orthorhombic Mg$_{3}$CdAs$_{8}$ (C222, no. 21) by optB88-vdW (remark: doubtful: it includes the strain energy of another functional's geometry) => enthalpy of formation -0.28 eV/atom
CaCu4Sn (F-43m) by MACE-MPA-0 (machine-learned potential) => enthalpy of formation -0.20 eV/atom
ScInN2 (P-4m2) by rSCAN => enthalpy of formation -0.99 eV/atom
monoclinic Sr$_{4}$O$_{2}$IBr$_{3}$ (Cm, no. 8) by r2SCAN => enthalpy of formation -2.68 eV/atom
trigonal Nb$_{4}$CN$_{3}$ (P$\bar{3}$m1, no. 164) by r2SCAN-L => enthalpy of formation -1.12 eV/atom
monoclinic Cd$_{2}$Ge$_{2}$PSbAs$_{2}$ (C2, no. 5) by HSE06 => enthalpy of formation -0.11 eV/atom
orthorhombic MgSn$_{2}$O$_{3}$ (Pmm2, no. 25) by r2SCAN => enthalpy of formation -1.61 eV/atom
Li3ScAs2 (P-3m1) by vdW-DF2 => enthalpy of formation -0.93 eV/atom
Pd4CuAl3 (P4/mmm) by MS1 (remark: doubtful: it includes the strain energy of another functional's geometry) => enthalpy of formation -0.84 eV/atom
rhombohedral PtCuAl$_{4}$ (R$\bar{3}$m, no. 166) by PBEsol => enthalpy of formation -0.53 eV/atom
hexagonal BaIrTe (P$\bar{6}$m2, no. 187) by N12 => enthalpy of formation -0.56 eV/atom
tetragonal MgAg$_{2}$SiTe$_{4}$ (I$\bar{4}$2m, no. 121) by HSE06 => enthalpy of formation -0.38 eV/atom